When the (110) surface of AgInBi [F-43m] (12.0 Å film) is calculated with r2SCAN+SOC (remark: doubtful), the density of states within about 0.2 eV of the Fermi level is 0.455 states/eV per atom. We ran HSE06 on monoclinic MgZn₃C₄N₈ [C2, monoclinic] and found that its mean distance from Zn to its 4 nearest neighbours is 2.025 Å and its mean distance from Mg to its 4 nearest neighbours is 2.054 Å. When Cr-site Sn (site 1 of 2) in orthorhombic chrome carbide [Cmcm, orthorhombic] (1 out of 18) is calculated with LDA, the density of states within about 0.4 eV of the Fermi level is 0.773 states/eV per atom. When orthorhombic Ag₂InAsSe₄ [Aem2, orthorhombic] is calculated with GW (G0W0@HSE06), the calculated band gap is 2.04 eV. We ran HSE06 on Fe-site Mn in tetragonal Ru₄FeAl₃ [P4/mmm, tetragonal] (1 out of 4) and found that its density of states within about 0.4 eV of the Fermi level is 0.462 states/eV per atom, its spin polarisation near the Fermi level is 2.88 %, its net spin moment of the cell is 0.447 μB and its largest spin moment on one atom is 3.543 μB. We ran PBEsol+D3(BJ) on the (100) surface of AgCuAl2Te4 [I-42m] (9.1 Å film) (remark: doubtful: it includes the strain energy of another functional's geometry) and found that its surface energy is 1.17 J/m2. When a neutral Al antisite on the Mn site in tetragonal Zr₂MnIr₂NiAl₂ [P4̄m2, tetragonal] (32-atom cell, μ_i = μ_i(pure element)) is calculated with r2SCAN (remark: doubtful: a missing or small moment may come from starting with too little spin, or none), the formation energy is -0.45 eV. When the (10-10) surface of Ag3ZnAl6 [P-3m1] (5.1 Å film) is calculated with PBEsol, the mean distance to the nearest neighbour is 2.582 Å, the distance between the film's outermost nuclei is 4.585 Å and the shortest distance between two atoms is 2.553 Å. We ran rev-vdW-DF2 on a neutral vacancy on the Hf sublattice in a sheet of Hf₂TiTe₆ (27-atom host supercell) and found that its work function is 5.24 eV. When HfSnO4 [Pnc2] is calculated with OFR2 (remark: doubtful), the hole mass (harmonic mean over directions) is 2.297 m_e. When rhombohedral TaVCrC₂ [R3m, rhombohedral] is calculated with PET-OMat-S (machine-learned potential), the elastic constant C44 is 80.86 GPa, the Poisson's ratio (Hill average) is 0.301, the longitudinal speed of sound in a polycrystal is 6.459 km/s, the transverse speed of sound in a polycrystal is 3.448 km/s and the elastic Debye temperature is 518.8 K. When Ca6Sb5P [P31m] is calculated with PET-OMat-S (machine-learned potential), the formation energy is -0.89 eV/atom. When a neutral vacancy on the C sublattice (site 2 of 2) in monoclinic Nb₅TiC₆ [C2/m, monoclinic] (36-atom cell, μ_i = μ_i(pure element)) is calculated with HSE06 (remark: doubtful: it includes the strain energy of another functional's geometry), the formation energy is 0.16 eV. When orthorhombic Rh₅PtAl₆ [Cmmm, orthorhombic] is calculated with HSE12s, the density of states within about 0.4 eV of the Fermi level is 0.230 states/eV per atom. We ran MEAM (force field) on rhombohedral Co₂Ni₃(0001) surface [R3̄m, rhombohedral] (10.0-Å-thick slab) and found that its surface energy is 1.58 J/m2. When triclinic In₅GaSe₃S₃ [P1, triclinic] is calculated with r2SCAN+D3(BJ), the lattice constant a is 3.886 Å, the lattice constant b is 8.562 Å and the lattice constant c is 10.33 Å. We ran EV93 on rhombohedral Ba₆RuOsN₆O [R3, rhombohedral] (remark: doubtful: the run may have ended in a false, metastable or unconverged electronic or spin state) and found that its magnetic moment is 0.07 μB/atom. We ran HSE06 on hexagonal BaAl₃GaO₇ [P6₃, hexagonal] and found that its shear modulus (Hill average) is 86.74 GPa, its Young's modulus (Hill average) is 221.1 GPa, its energy of mixing from BaGa4O7 and BaAl4O7 in the P63/m structure is 11.62 meV/atom, its Poisson's ratio (Hill average) is 0.274, its longitudinal speed of sound in a polycrystal is 7.733 km/s and its transverse speed of sound in a polycrystal is 4.312 km/s. When tetragonal Hf₂FeIn [P4/mmm, tetragonal] is calculated with LDA (remark: doubtful: it includes the strain energy of another functional's geometry), the formation energy is -0.29 eV/atom. We ran r2SCAN+D4 on tetragonal K₄AgCl₅(100) surface [I4, tetragonal] (9.5-Å-thick slab) and found that its electron affinity is 1.78 eV. We ran optB88-vdW on Sr2YS3 [P-3m1] and found that its density of states within about 0.2 eV of the Fermi level is 0.256 states/eV per atom. We ran PBEsol on monoclinic YSbS₃(010) surface [P2₁/m, monoclinic] (8.1-Å-thick slab) and found that its ionization potential is 5.39 eV. When a neutral Ir vacancy (12-fold site) in MgIr2 [P63/mmc] (36-atom cell) is calculated with PBEsol, the density of states within about 0.4 eV of the Fermi level is 0.705 states/eV per atom. When WAl4 [Cm] is calculated with r2SCAN, the lattice constant a is 5.242 Å, the lattice constant b is 17.69 Å and the lattice constant c is 5.201 Å.